Computed values

Within r2SCAN+rVV10, cubic At6LiRb2Y in Fm-3m is found to have a Rb 4p electron count per atom (filled states) of 6.0, a VBM-referenced center of mass of the occupied Rb 4p partial DOS of -10.92 eV, an Y 4d electron count per atom (filled states) of 1.8, a VBM-referenced center of mass of the occupied Y 4d partial DOS of -2.26 eV, an At 6p electron count per atom (filled states) of 5.5 and a VBM-referenced center of mass of the occupied At 6p partial DOS of -1.49 eV.

hexagonal Ti-Ni-Cu compound Ti3Ni2Cu3 in P-62m was studied in DFT (r2SCAN), where its unscreened plasma energy of the conduction electrons equals 3.00 eV, its lowest principal unscreened plasma frequency equals 1.84 eV, its lowest-energy plasmon equals 14.30 eV, its solar absorptivity of the opaque material equals 41 %, its visible light transmittance of a 10 nm film equals 22 % and its width of the photon-energy range with hyperbolic dispersion equals 0.00 eV.

orthorhombic Ca-Pt-Zn compound Ca3Pt3Zn in Cmcm was studied in DFT (r2SCAN), where its unscreened plasma energy of the conduction electrons equals 3.73 eV, its lowest principal unscreened plasma frequency equals 3.33 eV, its lowest-energy plasmon equals 10.65 eV, its LSPR quality factor −ε′/ε″ (λ = 633 nm) equals 0.23, its solar absorptivity of the opaque material equals 44 % and its visible light transmittance of a 10 nm film equals 42 %.

trigonal barium cobalt iridium oxide BaCoIrO6 in P312 was studied in r2SCAN+U, where its E(VB) − E(VB−1) in the spin channel of the valence-band maximum equals 0.01 eV.

Within DFT (r2SCAN), tetragonal Rh-Pd-Pt-Cu compound RhPdPtCu in P4mm is found to have a Rh-site Vzz of -3.70 ×10²¹ V/m², an asymmetry parameter η of the Rh EFG tensor of 0.00, a Pd-site Vzz of 1.69 ×10²¹ V/m², an asymmetry parameter η of the Pd EFG tensor of 0.00, a magnitude of the Pd quadrupole coupling constant of 26.9 MHz and a highest NQR transition frequency for Pd of 8.07 MHz.

Li2LaPuSe4 in P2/m was studied in r2SCAN+rVV10, where its CBM effective mass equals 14.00 m0.

AgCdCr4Se8 in F-43m was studied in DFT (r2SCAN), where its magnetization M equals 0.8 μB per atom.

orthorhombic Ca-Ni-Ir-Zn compound Ca2NiIrZn in Imm2 was studied in DFT (r2SCAN), where its ε2 at 0.5 eV excluding the intraband (Drude) term equals 46, its ε2 at 0.75 eV excluding the intraband (Drude) term equals 27, its ε2 at 1 eV excluding the intraband (Drude) term equals 18, its ε2 at 1.25 eV excluding the intraband (Drude) term equals 25, its ε2 at 1.5 eV excluding the intraband (Drude) term equals 22 and its ε2 at 2 eV excluding the intraband (Drude) term equals 13.

Within DFT (r2SCAN), orthorhombic gadolinium lutetium vanadium oxide Gd3LuV4O16 in C222 is found to have a volume magnetization μ0M of 0.25 T.

kyawthuite (BiO4Sb) was studied in DFT (r2SCAN), where its Bi 6s electron count per atom (filled states) equals 1.7, its VBM-referenced center of mass of the occupied Bi 6s partial DOS equals -7.76 eV, its Bi 6p electron count per atom (filled states) equals 1.3, its VBM-referenced center of mass of the occupied Bi 6p partial DOS equals -3.40 eV, its Sb 5s electron count per atom (filled states) equals 0.7 and its VBM-referenced center of mass of the occupied Sb 5s partial DOS equals -8.03 eV.

orthorhombic AsBrHg2 in Pmma was studied in r2SCAN+rVV10, where its CBM effective mass equals 0.11 m0.

Within hybrid DFT (HSE06), garnet-type Cr2Ge3Mn3O12 is found to have a magnitude of the largest Mn magnetic moment within atomic spheres of 4.41 μ_B and a magnitude of the largest Cr magnetic moment within atomic spheres of 2.48 μ_B.